Simulation summary

HISS run on BiLaO₄, slab cut parallel to the (001) plane, film thickness ~10 Å, plane indexed on the ordered lattice finished: ionization potential = 7.3 eV
r2SCAN run on Hf2Ta5C7 in R-3m, B substituting for C (site 4 of 4), 14.3% B finished: lattice constant a = 3.200 angstrom, c-axis lattice parameter = 54.90 angstrom, average distance from the impurity site to the 6 nearest atoms = 2.270 angstrom, per-atom volume change ΔV/V0 = 1.194 %
WC run on InPdTiZr in P4mm, (1 1 0)-oriented surface, film 12.8 angstroms in thickness finished: vacuum work function = 4.1 eV
PBEsol run on As₈B₂Ga₃In₃ in Pm, Zn at the In position (site 1 of 3), 1 out of 6 finished: theoretical E_LUMO − E_HOMO = 0.000 eV